DFT results

a-InGaZnO (In:Ga:Zn = 10:1:1), O atom (bonded to 3 In; 3.48 Å from the defect) at an O vacancy holding one H (charge -1; as H on metal; the missing O was bonded to 4 In; nearest metals In at 2.2 Å, In at 2.2 Å, In at 2.2 Å, In at 2.3 Å and In at 3.6 Å)
functional: LAK on r2SCAN geometries
remark: such values missed their lab check; a learned potential made the glass; it may ionize in a larger cell; metals trap two of the electrons, and in HSE06 such forms are almost never as stable as charge +1
quadrupole coupling C_Q of ¹⁷O: 5.20 MHz